Simulation summary

With transition-state theory on rev-vdW-DF2//r2SCAN+rVV10, we obtain for Mo(CO)6 adsorbed on a full inhibitor layer of acetic acid (bound by AcOH + OH* → C2H3O2* + H2O; 3.4 per nm²), less one molecule per cell, on amorphous SiO2 with 4.1 OH per nm² (1.45 nm² cell) (remark: not checked against measurements; one patch of a glass that a learned potential made; the slab has a lower form; with estimated vibrations) a Arrhenius activation energy of molecular desorption (250 °C) of 0.40 eV, a log10 of the rate constant of molecular desorption in s⁻¹ (150 °C) of 11.7 and a log10 of the rate constant of molecular desorption in s⁻¹ (250 °C) of 12.6. With HSE06-D3(BJ)//r2SCAN+rVV10, we obtain for the etch reaction ZnO(s) + 2 HCl(g) + 2 PMe3(g) → ZnCl2(PMe3)2(g) + H2O(g) of crystalline ZnO in P63mc (remark: only r2SCAN+rVV10 has a lab check's verdict) an overall reaction energy per atom removed of -2.20 eV. Calculations on the reaction Sc(CH3NC(CH3)NCH2)* → Sc* + CH3NC(CH3)NCH2* on Sc/Si-terminated ScSi(010) (axes c < a < b) with r2SCAN+rVV10//rev-vdW-DF2 (remark: the same calculation in rev-vdW-DF2 missed its lab check; the program warned about an electronic state) yield an activation barrier from the adsorbed reactant of 1.83 eV. Calculations on Ru_2 on bare Si(100)-p(2×2) with tilted (buckled) dimers (lowest-energy structure found, surface reactions included) with r2SCAN+rVV10 (remark: it reacts with the surface, and a lower structure may well be missing) yield a shortest Ru-Ru distance within the cluster of 2.99 Å, a shortest distance to a surface Si atom of 2.28 Å, a net Hirshfeld spin moment on the cluster of 0.0 μB and an adhesion energy against the free cluster frozen in this shape (positive if bound) of 10.00 eV.